DFT results

| compound | symmetry | case | method | result |
|---|---|---|---|---|
| anatase TiO$_{2}$ | I4$_{1}$/amd | +1% [110] uniaxial strain, lateral dimensions fixed | CHGNet 0.3.0 (machine-learned potential) | E(ε) − E(0) 0.839 meV per atom; applied uniaxial stress (σ > 0 for tension) 2.274 GPa |
| ZrH2 | I41/amd | - | revTPSS | density of states N(E) averaged over approximately E$_{F}$ ± 0.2 eV 0.482 states/eV per atom |
| CoVCrO$_{4}$ | Imma | - | PBE+U | max. atomic spin moment m$_{s}$ 2.940 Bohr magnetons |
| ZrPtS$_{4}$ | P2/m | - | PBE+D3(BJ) | hole conductivity effective mass (directional harmonic mean) 0.527 m0; shear modulus (VRH average) 25.69 GPa; Hill Young's modulus E$_{H}$ 63.97 GPa; VRH Poisson's ratio 0.245 |
| CdZnSe$_{2}$ | P3m1 | - | Stillinger-Weber (force field) | mean atomic volume 25.1 A^3/atom |
| T2-MgAl$_{2}$C$_{2}$ | - | -2.4% (11$\bar{2}$0) biaxial strain, out-of-plane dimension fixed | DFT (LDA) | E(ε) − E(0) 14.98 meV per atom; average in-plane normal stress (+ tensile, − compressive) -9.334 GPa |
| Pb$_{2}$TiRuO$_{6}$ | I4/m | - | DFT-PBE | theoretical density 8.727 g cm⁻³; mean nearest-neighbour (NN) spacing 2.126 Å; lattice parameter a 5.608 Å; lattice parameter c 7.979 Å; avg. NN distance at the Pb site (12 neighbors) 2.812 Å |
| HfSiC$_{2}$ | Cm | - | HSE03 | theoretical lowest direct bandgap 1.418 eV |